{"compound": "cubic nickel (Ni)", "space_group": "Fm-3m", "method": "PBEsol", "stiffness matrix element C12 [GPa]": 182.8, "stiffness matrix element C44 [GPa]": 147.2, "largest single-site spin moment (m_max) [Bohr magnetons]": 0.657, "Poisson's ratio ν_H in the Hill approximation": 0.297, "longitudinal sound velocity v_l (polycrystalline) [km/s]": 6.271, "polycrystalline transverse sound velocity [km/s]": 3.372, "observed": "C12 = 147.3 GPa (single crystal, 293 K, adiabatic), C44 = 125 GPa (cubic, single crystal, 298 K), ordered moment = 0.6 μB (fcc, for Ni, 0 K, neutron diffraction), Poisson's ratio = 0.31 (293 K), longitudinal speed of sound = 5850 m/s, or 5.85 km/s, transverse speed of sound = 3 km/s (approximate)"}